First-principles data

orthorhombic NbCoB3 (space group Cmcm) | DFT-r2SCAN | optical reflectivity R at 450 nm: 51 % | optical reflectivity R at 550 nm: 55 % | optical reflectivity R at 633 nm: 58 % | optical reflectivity R at 650 nm: 59 %
triclinic K2U3O8(SeO3)2 (space group P-1) | DFT-r2SCAN | nearest-neighbour bond length d(Se–O): 1.70 Å | nearest-neighbour bond length d(U–O): 1.80 Å | nearest-neighbour bond length d(K–O): 2.76 Å
BaPdCuSi (space group R3m) | DFT-r2SCAN | enthalpy of formation: -0.51 eV per atom
Ca2ThNpN4 (space group P2/m) | DFT-r2SCAN | electron DOS mass mde: 0.68 m_e | effective DOS Nc (T = 300 K): 1.4e+19 cm⁻³ | CB1–CB2 separation within the CBM spin channel: 0.00 eV | effective hole mass: 0.81 m_e | m*_DOS,h: 1.4 m_e | valence band effective density of states Nv at 300 K: 4.1e+19 cm⁻³
orthorhombic CaYCu2Ga4 (space group Amm2) | DFT-r2SCAN | ε2 at 3 eV excluding the intraband (Drude) term: 15 | ε2 at 5 eV excluding the intraband (Drude) term: 7.5
Y2MnIr3 (space group P63/mmc) | DFT-r2SCAN | shear modulus μ: 62.4 GPa | E: 167 GPa | negative ratio of transverse to axial strain: 0.33 | density: 12.6 g/cm³ | bulk modulus: 168 GPa | Ranganathan–Ostoja-Starzewski anisotropy index: 0.92
monoclinic Ca5MnP4 (space group Cm) | r2SCAN shifted to the HSE06 gap | refractive index at 589 nm for light polarized along c: 3.32 | index of refraction at 14° to the b-axis for a wavelength of 589 nm: 3.43 | refractive index at 589 nm for light polarized at 14° to a: 3.48
C23H38N2O (space group C2) | r2SCAN+rVV10 | electron DOS mass mde: 1.4 m_e | effective DOS Nc (T = 300 K): 4.2e+19 cm⁻³ | energy separation to the next conduction band: 0.12 eV | effective hole mass: 27 m_e | m*_DOS,h: 12 m_e | valence band effective density of states Nv at 300 K: 1e+21 cm⁻³